Ni2MgLa2(211) surface (P4/mbm, No. 127), NM calculation
functional: r²SCAN
E_surf: 0.93 J/m²

ordered Ba0.5Sr0.5SiO3 (P21, No. 4)
functional: r²SCAN
density ρ: 4.13 g/cm3
energy relative to competing phases: 36 meV per atom
atomisation energy per atom: 6.24 eV per atom

beta-strontium hafnium sulfide
functional: r2SCAN+rVV10
density ρ: 5.23 g/cm3
energy relative to competing phases: 12 meV per atom
atomisation energy per atom: 5.68 eV per atom

LuSI(0001) surface (R-3m, No. 166)
functional: r2SCAN+rVV10
E_surf: 0.10 J/m²

Al6TbLa2 (P6/mmm, No. 191)
functional: BEEF-vdW
density ρ: 4.75 g/cm3
Fermi-level density of states: 0.42 per eV per atom

C14 Laves phase Ag2K(10-10) surface
functional: r²SCAN
workfunction: 2.32 eV

Zr3Ce (Pm-3m, No. 221)
functional: PBE
V/N: 24.4 Å3/atom

CaNi4Ga2 (P42/mnm), interstitial H
functional: r²SCAN
H–host binding energy for a single guest atom: 0.32 eV
partial atomic volume of a single added H atom: 1.8 Å³
change in total magnetization of the cell upon insertion of one H atom: 0.00 Bohr magnetons

HF + O=C(O)C(F)Cl (170 °C, 5000 Pa)
functional: B3LYP-D3(BJ) saddle energies with OrbMol vibrations in Eyring rates
remark: the pressure is the additive's, beside 1,000 Pa of HF
additive-assisted fraction of nitride ER: 0.99
log₁₀ of the nitride selectivity S_nitride: 6.33

InP (dopant: Cd, dopant density: 1.2×10¹⁵/cm³, applied strain: +0.52%)
functional: effective-mass theory with HSE06 parameters and dopant level
remark: the next with an even envelope
energy separation to the next level: 25.2 meV

Cs3S5 (P1, No. 1)
functional: r2SCAN+rVV10
formation enthalpy: -0.94 eV per atom

Au2Hg2Pb (I4/mmm)
functional: r²SCAN
formation enthalpy: 0.03 eV per atom

GeO2 doped to 10^15 cm⁻³ with gallium, grown at 900 °C in 10^0 bar of hydrogen with the anion chemical potential a fraction 1 of the way from the anion-poor to the anion-rich limit, and subsequently annealed at 900 °C
functional: VASP (PBEsol with hybrid band edges)
remark: hydrogen from H2 or its compound with the anion, whichever gives it the lower chemical potential
acceptor level above the valence band maximum: 0.178 eV

YGeCl5 (C2/m, No. 12)
functional: r2SCAN+D4
total magnetic moment per atom: 0.00 μB/atom

Zn2CaAs2 (P-3m1, No. 164)
functional: r2SCAN+rVV10
formation enthalpy: -0.80 eV per atom

melilite-type MgCa2Ge2O7
functional: r²SCAN
V/N: 13.7 Å3/atom

Ge in Si(001) (strain +1%, Δμ_I = −0.6 eV)
functional: r²SCAN
surface energy per unit area: 0.934 J/m²
clearing chemical potential: -1.14 eV
average surface stress τ_avg: -0.470 N/m
separation from the nearest phase boundary: 0.42 eV
ΔE_seg: -0.0255 eV

GaP doped to 10^19.45 cm⁻³ with zinc, grown at 845 °C in 10^0 bar of hydrogen with the anion chemical potential a fraction 0.75 of the way from the anion-poor to the anion-rich limit, and subsequently annealed at 550 °C
functional: our DFT code (r2SCAN)
log10 p (cm^-3): 19.45
acceptor level above the valence band maximum: 0.0431 eV
supersaturation in energy terms: -0.171 eV

MgICl (P-3m1, No. 164)
functional: r2SCAN+rVV10
total magnetic moment per atom: 0.00 μB/atom

Fe Σ3(111) with Sn and Ti
functional: VASP (PBEsol)
solute segregation energy: -0.924 eV per solute
grain boundary expansion: 1.39 Å

Rb2Si5O11(001) surface (C2, No. 5)
functional: r2SCAN+rVV10
E_surf: 0.42 J/m²

SrAl3 (Cmcm)
functional: r²SCAN
calculated bandgap energy: 0.00 eV

Mo3VS7 (R3, No. 146)
functional: r²SCAN
remark: the magnetic order is undecided
total magnetic moment per atom: 0.00 μB/atom

RhNi3As2(111) surface (P4mm, No. 99)
functional: RPBE
ΔE_H (RPBE): -0.45 eV
CH3 adsorption energy (RPBE): 0.91 eV
energy of adsorption of H minus that of CH3 using the Hammer–Hansen–Nørskov revised PBE (RPBE) functional: -1.36 eV